First-principles data

Calculations on the initial uptake of methoxo(methyl)bis(methylcyclopentadienyl)hafnium after the inhibitor 3-hexyne (100 Pa; a layer with a one-molecule gap in each cell wherever it stays) on pristine Cu(111) compared to a-HfO2 with a surface OH density of 6.7 per nm² (precursor at 10 Pa) with transition-state theory on optB88-vdW//r2SCAN+rVV10 (no better than guessing on published processes) (remark: r2SCAN+rVV10 missed its lab check on sticking probabilities; first steps on ideal surfaces, not a film's selectivity; one patch of a glass that a learned potential made; the limits are for a further step that takes 1 s or no time; this approach missed its lab check on selectivity; uptake on HfO2 may be too low) yield a lower estimate of log10 of the relative uptake rate, Cu(111) vs. HfO2, at T = 150 °C of -10.3, a lower estimate of log10 of the relative uptake rate, Cu(111) vs. HfO2, at T = 250 °C of -9.7, a lower estimate of log10 of the relative uptake rate, Cu(111) vs. HfO2, at T = 350 °C of -6.5, an upper estimate of log10 of the uptake rate on Cu(111) relative to HfO2 at 150 °C of -1.0, an upper estimate of log10 of the uptake rate on Cu(111) relative to HfO2 at 250 °C of -0.9 and an upper estimate of log10 of the uptake rate on Cu(111) relative to HfO2 at 350 °C of -0.9.